{"compound": "Co7Al", "space_group": "Fm-3m", "method": "PBEsol+DMFT", "maximum PM-phase persistent d-shell moment [μB]": 0.723, "highest instantaneous on-site magnetic moment of the d electrons [μB]": 1.642, "quasiparticle mass enhancement 1/Z": 2.067}
{"compound": "PtCu", "space_group": "Pm-3m", "method": "DFT-LDA", "electronic density of states near the Fermi level (within about 0.2 eV) [states/eV per atom]": 1.225, "mean Fermi speed [10⁵ m/s]": 3.065}
{"compound": "monoclinic ordered GaSe0.5S0.5", "space_group": "P2/m, monoclinic", "method": "GW (G0W0 from r2SCAN)", "calculated energy band gap [eV]": 2.51}
{"compound": "triclinic As2S5SeSn3", "space_group": "P1, triclinic", "system": "biaxially strained by -1% in the (010) plane", "method": "GGA-PBEsol", "minimum optical phonon frequency ω_min at the Γ point (imaginary modes negative) [cm-1]": 37.81}
{"compound": "rhombohedral AuO2Y", "space_group": "R-3m, rhombohedral", "method": "SCAN+rVV10", "calculated energy band gap [eV]": 2.77}
{"compound": "rhombohedral Bi2CaO6Sr", "space_group": "R3, rhombohedral", "system": "biaxially strained by -0.75% in the (10-10) plane", "method": "r²SCAN", "remark": "without LO-TO splitting", "highest-frequency Γ mode without LO–TO splitting [cm-1]": 618}
{"compound": "orthorhombic InSc2Zn", "space_group": "Pmmm, orthorhombic", "method": "GGA-PBEsol", "transverse sound velocity vt of the polycrystalline aggregate [km/s]": 2.721, "θD^el [K]": 333.7}
{"compound": "rhombohedral ordered Mg0.4Zn0.6S", "space_group": "R3m, rhombohedral", "system": "+1.12% [1-100]/[11-20] shear strain", "method": "PBEsol+D3", "calculated energy band gap [eV]": 2.54}